DFT results

crystal; symmetry; system; theory; result
Au8PtBa3; R-3m; -; DFT-r2SCAN; cell volume per atom 22.9 Å³/atom
RuCo3Nb2; R-3m; -; PET-OMat-S (machine-learned potential); "polycrystalline shear modulus in the Voigt-Reuss-Hill approximation 97.96 GPa; VRH Young's modulus 256.4 GPa; C11 353.0 GPa; C12 147.7 GPa; C13 160.4 GPa; C33 367.6 GPa"
NiCoZr2Ge2; P21/c; 2 + 2 superlattice; DFT-HSE06; calculated band gap 0.00 eV
NiCu; P-3m1; 4 + 4 superlattice; SOGGA; "density of electronic states g(E) within roughly 0.4 eV on either side of the Fermi level 1.008 states/eV per atom; spin polarisation in the vicinity of the Fermi level -50.04 %; largest local magnetic moment (spin contribution) 0.647 Bohr magnetons"